the reaction SiI3CH3* → SiI2CH3* + I* on Si-terminated C54-TiSi2(111); harmonic transition-state theory on RPBE//rev-vdW-DF2 (remark: the reactant is unbound in this method, so this means little); log10 of the forward rate constant in s⁻¹ at 200 °C: 9.1; log10 of the forward rate constant in s⁻¹ at 300 °C: 9.7; log10 of the forward rate constant in s⁻¹ at 400 °C: 10.2
amorphous InGaO_x (In/Ga = 3/1), Ga atom (bonded to 4 O; 3.18 Å from the defect) at interstitial H (charge -1; as H on metal; nearest metals In at 1.9 Å, In at 2.0 Å, Ga at 2.8 Å, Ga at 3.2 Å and In at 3.4 Å); r²SCAN (remark: not checked against measurements; a learned potential made the glass; usually not the lowest form at this charge; without the cell's charged background, about 0.2 eV higher per unit of positive charge; with the core hole its sign may differ); initial-state Ga 1s core-level shift (CLS) from the mean Ga binding energy in the defect-free film: 0.03 eV; Ga 1s binding energy shift in the initial-state approximation, relative to the same atom without the defect: -0.04 eV
gaseous Y(SH)2, name: bis(sulfanyl)yttrium; ωB97M-V//ωB97X-D3(BJ); Y 5s contribution to the orbital occupied by the extra electron at the optimized anion geometry: 62 %; Y 4d contribution to the orbital occupied by the extra electron at the optimized anion geometry: 24 %; portion of the geometry-optimised anion's extra-electron orbital falling outside the shells occupied in the free atoms: 9 %; r_rms (added-electron orbital, anion at its optimized geometry): 2.4 angstrom
substitutional Ti at a site 4.1 Å below the Cu(111) surface; rev-vdW-DF2 (remark: this method missed its lab check on pure metals); E_f(Ti_Cu) with respect to solid Ti and Cu: 0.15 eV
gallium arsenide (GaAs) (F-43m, cubic), (111)[11-2] shear superimposed on a constant hydrostatic tensile stress of 2 GPa, other stress components relaxed, stress and strain relative to the hydrostatic state; r²SCAN; true shear stress at a shear strain of 21%: 5.48 GPa; true shear stress at a shear strain of 24.5%: 5.94 GPa; true shear stress at a shear strain of 28%: 6.28 GPa; true shear stress at a shear strain of 31.5%: 6.47 GPa; true shear stress at a shear strain of 35%: 6.53 GPa; true shear stress at a shear strain of 38.5%: 6.56 GPa
one tantalum atom incorporated on the zirconium sublattice of ZrSi2 at 4.3 Å below the silicon-terminated (021) face, axes c < a < b; RPBE on rescaled rev-vdW-DF2 geometries (remark: the same calculation in rev-vdW-DF2 missed its lab check on pure metals); E_f(Ta_Zr) with respect to solid Ta and Zr: 1.00 eV; segregation energy ΔE_seg referenced to a like site 4.6 Å beneath the surface (negative values favour this site): -0.01 eV
non-crystalline In–Ga–Zn oxide with [In]:[Ga]:[Zn] = 1:3:6, O atom (of a hydroxyl; neighbours Zn at 1.96 Å (which has 4 O), Zn at 1.96 Å (5 O); H at 0.974 Å; 0.97 Å from the defect) at interstitial H (charge -1; as a hydroxyl; nearest metals Zn at 2.4 Å, Zn at 2.4 Å, Zn at 2.6 Å, Zn at 2.7 Å and In at 2.7 Å); r²SCAN (remark: not checked against measurements; a learned potential made the glass; it may ionize in a larger cell; metals trap two of the electrons, and in HSE06 such forms are almost never as stable as charge +1; without the cell's charged background, about 0.2 eV higher per unit of positive charge; with the core hole its sign may differ); initial-state O 1s core-level shift (CLS) from the mean O binding energy in the defect-free film: 0.18 eV; O 1s binding energy shift in the initial-state approximation, relative to the same atom without the defect: 0.86 eV
distorted cubic TaN(100) without adsorbates, surface Ta atom (bonded to 5 N, and to I of the adsorbate; 0.6 Å below the adsorbate-free surface's top heavy atom; one of 2 alike) beside reacted SiH2I2 (split into H2ISi (on Ta) and I (on Ta)), coverage 0.65 × 10¹⁴ cm⁻²; PBEsol ΔSCF on r²SCAN+rVV10 geometries (remark: its lab check passed, but had no case like this; the thin slab distorts; the surface is metastable, as it has a lower form; the slab is probably too thin, so it may be 0.4 eV off; other products may be lower); tantalum 4f7/2 core-electron binding energy shift (ΔCEBE) from the same level in the substrate: -0.18 eV
gaseous RuHCl3⁺, doublet, rearranged, cation of: trichlorohydridoruthenium; PBE0-D3(BJ)//ωB97X-D3(BJ) (remark: a ground state's spin is unsure); relative electronic energy of the quartet state (doublet = 0): 0.01 eV
rock salt-type AlN:Dy (16.7% of cations), fully relaxed, single Al40Dy8N48 SQS; r²SCAN+rVV10; cell volume normalised by the number of cation sites: 19.03 Å³
amorphous GaZnO_x (Ga/Zn = 1/2), Zn atom (bonded to 4 O; 2.51 Å from the defect) at interstitial H (charge +1; as a hydroxyl; nearest metals Ga at 2.4 Å, Zn at 2.5 Å, Zn at 2.6 Å, Ga at 2.8 Å and Zn at 3.1 Å); r²SCAN (remark: not checked against measurements; a learned potential made the glass; without the cell's charged background, about 0.2 eV higher per unit of positive charge; with the core hole its sign may differ); initial-state Zn 1s core-level shift (CLS) from the mean Zn binding energy in the defect-free film: 0.53 eV; Zn 1s binding energy shift in the initial-state approximation, relative to the same atom without the defect: 0.47 eV
atomic Br adlayer on the Mo/Si-terminated (110) surface of tetragonal MoSi2, surface cell area 1.25 nm²; rev-vdW-DF2 (remark: not checked against measurements); average formation energy per adsorbate at a coverage of 0.8 nm⁻², relative to gas-phase Br2: -2.06 eV; average formation energy per adsorbate at a coverage of 3.2 nm⁻², relative to gas-phase Br2: -1.99 eV; average formation energy per adsorbate at a coverage of 5.6 nm⁻², relative to gas-phase Br2: -1.94 eV; average formation energy per adsorbate at a coverage of 6.4 nm⁻², relative to gas-phase Br2: -1.83 eV; average formation energy per adsorbate at a coverage of 7.2 nm⁻², relative to gas-phase Br2: -1.72 eV